Calculated properties

Compound; Case; Theory; Remark; Result
thermal ALD of HfN on Hf/N-terminated HfN(100) from HfCpCl3, then N2H4; doses: 10 Pa for 2 s then 100 Pa for 10 s, with 5 s purges; a mean-field microkinetic model on optB88-vdW//rev-vdW-DF2 (worse than guessing on published processes); "this model missed its lab check; the model lacks some of a nitride's states, so a lack of growth may be false; growth from the precursor alone may be false; the model has no sink for the precursor's carbon, so any that stays limits growth; saturation is unsure, as dense layers rebuild the surface; no growth of HfN; that may be false, as this functional puts deposition too far uphill"; "net number of Hf atoms deposited per unit area per cycle at 100 °C 0.00 atoms/nm²; net number of N atoms deposited per unit area per cycle at 100 °C 0.00 atoms/nm²; net number of Hf atoms deposited per unit area per cycle at 200 °C 0.00 atoms/nm²; net number of N atoms deposited per unit area per cycle at 200 °C 0.00 atoms/nm²; net number of Hf atoms deposited per unit area per cycle at 300 °C 0.00 atoms/nm²; net number of N atoms deposited per unit area per cycle at 300 °C 0.00 atoms/nm²"
thermal ALD of HfSi on Si-terminated HfSi(210) (axes b < c < a) from HfCl4, then SiCl4, then H2; doses: 10 Pa for 2 s then 100 Pa for 10 s then 100 Pa for 10 s, with 5 s purges; a mean-field microkinetic model on r²SCAN+rVV10//rev-vdW-DF2 (worse than guessing on published processes); "this model missed its lab check; some by-products' volatility is assumed; no growth of HfSi; that may be false, as this functional puts deposition too far uphill"; "net number of Hf atoms deposited per unit area per cycle at 300 °C 0.00 atoms/nm²; net number of Si atoms deposited per unit area per cycle at 300 °C 0.00 atoms/nm²; net number of Hf atoms deposited per unit area per cycle at 400 °C 0.00 atoms/nm²; net number of Si atoms deposited per unit area per cycle at 400 °C 0.00 atoms/nm²"